Simulation summary

Cu2ZnSiSeS3 in Cm by r2SCAN → total magnetic moment per atom 0.0 μB per atom
GeSi2N4 in No. 148 by r2SCAN → total magnetic moment per atom 0.0 μB per atom
zinc-blende GaBi in No. 216 by r2SCAN+rVV10 → total magnetic moment per atom 0.0 μB per atom
Rb2FeAl3 in P-1 by r2SCAN → total magnetic moment per atom 0.0 μB per atom
Gd3Ga5O12 in No. 230 by r2SCAN (remark: the magnetic order is undecided) → total magnetic moment per atom 0.0 μB per atom
GeBO2 in No. 5 by r2SCAN → total magnetic moment per atom 0.0 μB per atom
SrScRhS4 in No. 14 by r2SCAN → total magnetic moment per atom 0.0 μB per atom
TiAg5Hg in No. 51 by r2SCAN → total magnetic moment per atom 0.0 μB per atom
Y12Fe2Ru3Pb in No. 71 by r2SCAN → total magnetic moment per atom 0.2 μB per atom
MnZn3 in No. 194 by r2SCAN → total magnetic moment per atom 0.9 μB per atom
PdPt2Au in No. 10 by r2SCAN → total magnetic moment per atom 0.0 μB per atom
Co6InN3 in No. 99 by r2SCAN (remark: the magnetic order is undecided) → total magnetic moment per atom 1.1 μB per atom